Simulation summary

| Formula | Space group | Case | Method | Result |
|---|---|---|---|---|
| HfTe2 | - | sheet | HSEsol | VBM depth below vacuum 4.84 eV |
| monoclinic Ta$_{4}$WTiC$_{6}$ | #12 | - | r2SCAN meta-GGA | unit-cell parameter a 5.425 Å; unit-cell parameter b 9.397 Å; length of lattice vector c 5.425 Å; D$_{calc}$ 13.09 g/cm^3; ⟨d$_{NN}$⟩ 2.200 Å; β angle of the conventional unit cell 109.5 deg |